First-principles data

## NaBa3Ta2O9 in P-3m1
MACE-MPA-0 (machine-learned potential) results
compression modulus: 99 GPa

## NbMoRuCo in No. 216, [111] axis strained uniaxially by +1.2%
GGA-PBEsol results
unit-cell edge length a: 6.083 angstrom
mass density: 10.30 g/cc
mean distance to the closest neighbouring atom: 2.601 angstrom
shortest center-to-vertex distance in the Mo coordination polyhedron: 2.598 angstrom
maximum first-shell bond length around molybdenum: 2.745 angstrom
mean transverse strain ε$_{trans}$: -0.497 %